Calculated properties

compound & space group & system & functional & remark & result \\
\hline
MoSnS2Se2 & - & two-dimensional (2D) nanosheet & LDA & - & density of states N(E) averaged over approximately EF ± 0.2 eV 0.587 states/eV per atom \\
PdNiAu2Sn4 & P-3m1, No. 164 & +2.4% biaxial strain in the (0001) plane & MACE-MPA-0 (machine-learned potential) & - & mean atomic volume 22.0 Å^3/atom \\
IrRhAl & Pmmm, No. 47 & - & WC & doubtful & density of states N(E) averaged over approximately EF ± 0.2 eV 1.024 states/eV per atom \\
L10 FePt & P4/mmm & -1.6% biaxial strain in the (001) plane & PBE & - & relative change in the (001) interplanar spacing 1.505 % \\